[r2SCAN] interstitial hydrogen in amorphous indium gallium tin oxide (In:Ga:Sn = 4:1:1), mean over sites (remark: a learned potential made the glass; not checked against measurements; leaves out levels buried in the valence band, so may be too shallow; some of its traps are shallow in r2SCAN, and may ionise in a larger cell): filled Kohn-Sham defect level relative to the conduction band minimum (charge -1, as a hydroxyl beside two trapped electrons) = -0.20 eV
[RPBE//rev-vdW-DF2] reaction CO* → C* + O* on Si-terminated HfSi(210) (axes b < c < a) (remark: the surface itself rearranges): activation barrier from the adsorbed reactant = 1.83 eV, energy of the transition state relative to the gas-phase reactant = 1.00 eV
[LAK on r²SCAN geometries] amorphous Ga-Zn oxide (Ga:Zn = 1:1), Zn atom (bonded to 4 O at 1.88 to 2.07 Å), defect-free, quenched sample 3 (remark: such values missed their lab check; a learned potential made the glass): quadrupole coupling C_Q of ⁶⁷Zn = 24.3 MHz
[HSE06] beta-silicon nitride, C(Si)–Ge(Si) complex, net spin 0 μB at charge -2 and 1 μB at charge -3, in a metastable form at charge -2 (remark: one charge is never the lowest (negative U); such energies were too low in their lab check): vertical photoionization energy (electron release from charge -3) = 2.12 eV, vertical emission energy if radiative (hole capture at charge -3) = 3.65 eV
[optB86b-vdW on r²SCAN geometries] ZrC [Fm-3m], Cr migration by the vacancy mechanism, on Zr's site, paired with a vacancy of Zr, rich limits set by the pure elements or spontaneous vacancies, ignoring other compounds (remark: the same calculation in r2SCAN missed its lab check; a lower path may be missing; diffusion in real samples may be far faster): activation energy of diffusion with equilibrium vacancies (Zr-rich) = 11.30 eV, activation energy of diffusion with equilibrium vacancies (C-rich) = 10.11 eV
[r²SCAN on HSE06 geometries] 3C-SiC [F-43m], Ag on Si's site, 3C polytype, charge 0, spin 3/2, about Td symmetry, nucleus: Si with 4 C at 1.89 Å, 5.34 Å from the atom with the most spin, mean of 12 alike: net spin on the atom (in its Voronoi cell) = 0.000 electrons
[RPBE-D3//r²SCAN+rVV10] SiH₂I₂ adsorbed on the clean La₂O₃(0001) surface of the hexagonal phase, coverage 0.83 per nm², reacted: split into SiH2I (on La and O) and I (on La), 1 I-Si bond opened (remark: not checked against measurements; other products may be lower): reactive adsorption energy from the gas (negative if exothermic) = -2.26 eV
[HSE06] beta-gallia [C2/m], Cl(O)–Mg(Ga) complex, charge +1, spin 1/2, on the O site with 3 Ga at a mean 1.91 Å and the Ga site with 6 O at a mean 2.00 Å, about C1 symmetry, nucleus: O with 2 Ga at 1.92 to 2.09 Å and 1 Mg at 2.17 Å, with the most spin: principal ¹⁷O hyperfine value (smallest in size) = 75.6 MHz, principal ¹⁷O hyperfine value (middle in size) = 78.1 MHz, principal ¹⁷O hyperfine value (largest in size) = -311 MHz, core-polarization part of the isotropic ¹⁷O hyperfine coupling = 110 MHz
[r²SCAN-D4/SMD//B3LYP-D4] Si-Si scission by HF(aq) (Si model cluster: SiH₂(SiH₃)-SiH₃), 6 further explicit waters, etchant at 1 mol/L, associative path (remark: this method missed its lab check): Gibbs energy barrier at 25 °C (largest rise from the reactants or any minimum reached first) = 105.5 kJ/mol, log10 of the Eyring rate per bond in s⁻¹ (25 °C, 1 mol/L of etchant) = -5.7
[r²SCAN+rVV10] polar orthorhombic (Pca21) Hf0.75Zr0.25O2 with Si on 6.25% of the cation sites, stress-free, one quasi-random Hf23Zr7Si2O64 cell, uniform polarization reversal through the tetragonal structure (remark: not checked against measurements; the tetragonal structure is distorted): energy of the reversed state relative to the start, with the dopants left in place = 3.0 meV per formula unit, spontaneous polarization (half the charge switched along c) = 41.8 μC/cm²
[RPBE on r²SCAN geometries] single-layer WS₂ nanosheet, one impact of a neutral 5 eV Cl atom, incident along the normal, on a line that passes 0.49 Å from S at the top and 1.42 Å from W 1.6 Å below the top, slab at 0 K, at the moment of the greatest force on the projectile (remark: not checked against measurements; one trajectory, not a mean): potential energy (relative to the slab at rest and the projectile far away) = 2.86 eV
[r2SCAN] La,Ta-codoped polar orthorhombic Hf₀.₅Zr₀.₅O₂ (Pca2₁) with 6.25% La and 6.25% Ta on the cation sites, (001) film at -2% biaxial strain, one quasi-random Hf14Zr14La2Ta2O64 cell, uniform polarization reversal with oxygen crossing the cation planes, through Pbcm (remark: not checked against measurements): switching barrier = 128.4 meV per formula unit, energy of the reversed state relative to the start, with the dopants left in place = 0.0 meV per formula unit, spontaneous polarization (half the charge switched along c) = 68.1 μC/cm²
[rev-vdW-DF2] bare Co(0001), ordered monolayer of the thiol C18H38S (R-SH → RS* + ½ H2, R = octadecyl), 3.81 molecules per nm², 1 per cell (remark: not checked against measurements; uncertain by about 0.2 μB): change in the ferromagnetic slab's spin moment on coating = -0.5 μB per molecule
[r2SCAN] dimolybdenum carbide [Pbcn], ζ-Fe2N-type structure, axes a < c < b, in shear on (010) along [001], other stresses relaxed: stiffness of the softest long-wavelength acoustic wave (at 14% shear strain) = 49.8 GPa, stiffness of the softest long-wavelength acoustic wave (at 17.5% shear strain) = 32.6 GPa
[B3LYP-D4/C-PCM] intermediate in the aqueous cleavage of the Si-O bond of Si(CH2CH2CF3)(OH)2-OSiH3 (a cluster model of a low-k film or a silane's monolayer) by OH⁻, 3 further explicit waters, etchant at 1 mol/L, associative path; at this point: adduct: Si-O distance (bond to the leaving group) = 1.824 Å
[r²SCAN+rVV10] dimer-reconstructed Si(100)-(2×1) surface with each dimer atom capped by one Cl, etch step Cl(g) → Cl (on its neighbour Si), with none of the surface's bonds parted (the first reaction of Cl• near the Si-Si back bond of (*O)(*Si)(*SiCl)SiCl; O inserted in one of its back bonds), 1.18 nm² cell (remark: a structure isn't fully relaxed; its electronic state is in doubt): length of the new Si-Cl bond in the product = 2.22 Å
[LC-ωPBE-D3(BJ)/SMD//B3LYP-D4] Si–N bond cleavage in SiF₃-N(CH₃)SiH₃ (a cluster model of SiCN) by HF in aqueous solution, 3 further explicit waters, etchant at 1 mol/L, associative path (remark: this method missed its lab check; ωB97M-V's Si-N barriers are far below those from measured etch rates): Gibbs energy barrier at 25 °C (largest rise from the reactants or any minimum reached first) = 49.3 kJ/mol, log10 of the Eyring rate per bond in s⁻¹ (25 °C, 1 mol/L of etchant) = 4.2
[DD-PBE0] an O vacancy in amorphous In-W-Zn oxide (In:W:Zn = 3:1:2) (remark: a learned potential made the glass; not checked against measurements; in r2SCAN it would probably ionise first at most sites; a larger cell would probably lower r2SCAN's barrier at some sites): standard deviation over sites of the lowest single-hop barrier (charge 0, the vacancy moves) = 0.67 eV
[r2SCAN] amorphous mixed oxide of indium, gallium and zinc in the atomic proportions 1:4:1, Ga atom (bonded to 5 O; 3.03 Å from the defect) at an O vacancy holding two H (charge +2; as one H on metal and a hydroxyl; the missing O was bonded to 2 Ga and 1 Zn; nearest metals Ga at 1.8 Å, Ga at 1.9 Å, Zn at 2.6 Å, Ga at 2.9 Å and Ga at 3.7 Å) (remark: such values missed their lab check; a learned potential made the glass): quadrupole coupling C_Q of ⁷¹Ga = -7.7 MHz, field-gradient asymmetry η = 0.84
[r2SCAN] Zr substitutional for Al at the θ-CuAl₂ (211) twin boundary, substituting for Al 1.0 Å from the boundary plane, one solute atom per 0.74 nm² (remark: not checked against measurements): segregation energy from a substitutional site in bulk CuAl2 (negative if bound) = -0.18 eV
[harmonic transition-state theory on RPBE//rev-vdW-DF2] bond scission in Si₃H₈* to give SiH₃SiH₂* and SiH₃* on Si-terminated Mo₃Si(110) with a pre-existing I adlayer of 5.9 atoms per nm², 1.35 nm² cell (remark: the layer rearranges into a higher form than its reference, and a lower one may exist; no saddle, and the path may rise further): log10 of the reaction probability per collision from the gas (300 °C, if the layer doesn't block it) = -33.2
[HSE06] c-boron nitride, C(N)–Vac(B) complex, charge -1, spin 1/2, about Cs symmetry, nucleus: N with 3 B at 1.50 to 1.52 Å, with the most spin, mean of 2 alike: net p spin on the atom (in its PAW sphere) = 0.317 electrons
[RPBE//rev-vdW-DF2] O₃/Ir(211) with 1.6 EtCp nm⁻² preadsorbed, 1.82 nm² cell (remark: the same calculation in rev-vdW-DF2 missed its lab check on clean surfaces; includes a transfer of charge that depends on the cell, and is probably overstated; an adsorbed state may be short-lived; only a state on top of the layer, and a chemisorbed one may have been missed; it may split as it lands): adsorption energy (negative if bound) = -0.48 eV
[LAK on r²SCAN geometries] amorphous mixed oxide of indium, gallium and zinc in the atomic proportions 1:1:4, Zn atom (bonded to 4 O; 2.57 Å from the defect) at interstitial H (charge +1; as a hydroxyl; nearest metals Zn at 2.4 Å, Ga at 2.4 Å, Zn at 2.6 Å, In at 2.7 Å and Ga at 2.8 Å) (remark: such values missed their lab check; a learned potential made the glass; includes a lasting rearrangement of the glass): quadrupole coupling C_Q of ⁶⁷Zn = -30.4 MHz